Simulation summary

ordered MoS$_{0.5}$Te$_{1.5}$ (space group P3m1, No. 156), neutral Te vacancy (V$_{\mathrm{Te}}$) (site 3 of 3), 24-site supercell, all Δμ = 0 relative to the elemental phases; DFT-HSE06 (remark: doubtful: it includes the strain energy of another functional's geometry); formation enthalpy 2.53 eV
Co$_2$Al$_3$ (space group R$\bar{3}$m, No. 166), (10$\bar{1}$1) face, slab thickness = 4.7 Å; DFT-HSE06; calculated band gap E$_g$ 0.00 eV